compound, symmetry, system, method, remark, result
HfPt2P2, "P-3m1, #164", -, PET-OMat-S (machine-learned potential), -, elastic constant C11 226.2 GPa; elastic constant C12 184.8 GPa; elastic constant C13 99.85 GPa; elastic constant C33 209.4 GPa; elastic constant C44 -25.56 GPa
MnFePb2, "P4/mmm, #123", -, PET-OMat-S (machine-learned potential), doubtful: it relaxed to a cell whose proportions differ from the given one's by over 8%, elastic constant C11 61.66 GPa; elastic constant C12 75.45 GPa; elastic constant C13 59.29 GPa; elastic constant C33 78.63 GPa; elastic constant C44 2.48 GPa
GaInO3, "R3m, #160", -, DFT (PBEsol), doubtful: the cell is unstable against strain in DFT, elastic constant C11 140.3 GPa; elastic constant C12 184.4 GPa; elastic constant C13 122.6 GPa; elastic constant C33 166.3 GPa; elastic constant C44 28.89 GPa
Al2BN2As, "P3m1, #156", -, MACE-MPA-0 (machine-learned potential), -, elastic constant C11 -316.7 GPa; elastic constant C12 613.6 GPa; elastic constant C13 62.32 GPa; elastic constant C33 190.3 GPa; elastic constant C44 13.51 GPa
MoAl8, I4/mmm, -, SevenNet-0 (machine-learned potential), doubtful: it relaxed to a cell whose proportions differ from the given one's by over 8%, elastic constant C11 91.59 GPa; elastic constant C12 93.96 GPa; elastic constant C13 76.33 GPa; elastic constant C33 99.04 GPa; elastic constant C44 3.91 GPa
Co3Cu2AgIn2, "R3m, #160", -, PET-OMat-S (machine-learned potential), -, elastic constant C11 196.4 GPa; elastic constant C12 101.0 GPa; elastic constant C13 80.28 GPa; elastic constant C33 205.4 GPa; elastic constant C44 23.38 GPa
Sr2TeSe2, I4/mmm, -, MACE-MPA-0 (machine-learned potential), -, elastic constant C11 85.77 GPa; elastic constant C12 31.65 GPa; elastic constant C13 7.50 GPa; elastic constant C33 88.99 GPa; elastic constant C44 -32.98 GPa
NbPbAs, P4/nmm, -, SevenNet-l3i5 (machine-learned potential), -, elastic constant C11 133.3 GPa; elastic constant C12 134.7 GPa; elastic constant C13 78.55 GPa; elastic constant C33 210.7 GPa; elastic constant C44 -15.17 GPa
BeSnGe2As4, I-42m, -, PET-MAD-S 1.6 (machine-learned potential), -, elastic constant C11 79.67 GPa; elastic constant C12 48.51 GPa; elastic constant C13 40.79 GPa; elastic constant C33 42.44 GPa; elastic constant C44 13.12 GPa
Hg2CaGe, Fm-3m, -, DFT (r2SCAN), doubtful: the cell is unstable against strain in DFT, elastic constant C11 45.95 GPa; elastic constant C12 55.31 GPa; elastic constant C44 12.63 GPa
Na2ZrSeO6, R-3, on the lattice of Na2ZrTeO6, DFT (PBEsol), -, elastic constant C11 211.1 GPa; elastic constant C12 39.41 GPa; elastic constant C13 56.40 GPa; elastic constant C33 196.8 GPa
TaPt, "Pm-3m, #221", -, MACE-MPA-0 (machine-learned potential), doubtful: the cell is unstable against strain in DFT, elastic constant C11 127.8 GPa; elastic constant C12 240.1 GPa; elastic constant C44 61.23 GPa